DFT results

## InGa3P2Sb2 [C2]
MACE-MPA-0 (machine-learned potential) results
bulk modulus B0: 58 GPa

## La6Sb2AsTe3 [C2/m, no. 12]
DFT (PBEsol) results
bulk modulus B0: 63 GPa

## Ca4AsSbO [I4mm]
DFT (LDA) results
bulk modulus B0: 59 GPa

## HfTi4S4Se6 [P3m1, no. 156]
HSE06+D3(BJ) results
bulk modulus B0: 47 GPa

## HfPbSi2O8 [I-4m2, no. 119]
PET-OMat-S (machine-learned potential) results
bulk modulus B0: 170 GPa

## LiAg3Ge2O6 [P2_1, no. 4]
DFT (PBEsol) results
bulk modulus B0: 79 GPa

## Tl4BiSb3 [I4/mmm, no. 139]
rVV10 results
bulk modulus B0: 37 GPa

## SrYAu2Ga2 [P-3m1, no. 164]
DFT (PBEsol) results
bulk modulus B0: 69 GPa

## HfTa2W3 [Amm2, no. 38]
DFT (PBEsol) results
bulk modulus B0: 231 GPa

## AuBiTe2 [R-3m, no. 166]
rev-vdW-DF2 results
bulk modulus B0: 59 GPa

## B4PAs2Sb [Pmm2, no. 25]
PET-OMat-S (machine-learned potential) results
bulk modulus B0: 123 GPa

## BaCaAuAs [F-43m, no. 216]
DFT (PBEsol) results
bulk modulus B0: 48 GPa

## PbSi3O8 [P2/m, no. 10]
DFT (PBEsol) results
bulk modulus B0: 233 GPa

## MgPd2Cu [P4/mmm]
PET-OMAD-S (machine-learned potential) results
remark: doubtful: it relaxed to a cell whose proportions differ from the given one's by over 8%
bulk modulus B0: 132 GPa

## Zr2AgAl3 [R-3m, no. 166]
PET-OMat-S (machine-learned potential) results
bulk modulus B0: 111 GPa

## LaPtSb [P63mc]
DFT (PBEsol) results
bulk modulus B0: 95 GPa

## K3Pr2YS6 [C2/m, no. 12]
PET-OMat-S (machine-learned potential) results
bulk modulus B0: 40 GPa

## MgGeAs2 [I-42d]
DFT (r2SCAN) results
bulk modulus B0: 60 GPa

## VNiGa2 [P4/mmm, no. 123]
hybrid DFT (HSE06) results
bulk modulus B0: 170 GPa

## In2SeBr2Cl2 [Fmmm]
MACE-MPA-0 (machine-learned potential) results
bulk modulus B0: 15 GPa

## Al7P2As3Sb2 [R3m, no. 160]
DFT (PBEsol) results
bulk modulus B0: 68 GPa

## Sr2SI2 [P-3m1, no. 164]
vdW-DF2 results
bulk modulus B0: 18 GPa

## AgAuIn4 [P4/mmm, no. 123]
DFT (PBEsol) results
bulk modulus B0: 62 GPa

## W3Ge4Si2 [C222, no. 21]
DFT (PBEsol) results
bulk modulus B0: 203 GPa